Computed values

Crystal	System	Functional	Remark	Valence band edge of the slab, referenced to the vacuum level [eV]	Lowest unoccupied state of the slab, referenced to the vacuum level [eV]
Si(111) terminated with 1 ML H (one per top Si atom) and loaded with 5.2 HCl/nm²	1.15 nm² cell	r²SCAN+rVV10	a rebuilt layer, which a real surface needn't reach; this method missed its lab check on level shifts	-5.61	-4.17